the La-Mg-Zn compound La₅Mg₄Zn in P4/mmm was studied in r²SCAN, where its elastic modulus c11 equals 50.9 GPa, its elastic modulus c12 equals 30.8 GPa, its elastic modulus c13 equals 29.2 GPa, its elastic modulus c33 equals 46.2 GPa, its elastic modulus c44 equals 35.8 GPa and its elastic modulus c66 equals 35.4 GPa.